When monoclinic Ta2WC3 (space group No. 12) is calculated with DFT-LDA, the computed band gap is 0.00 eV.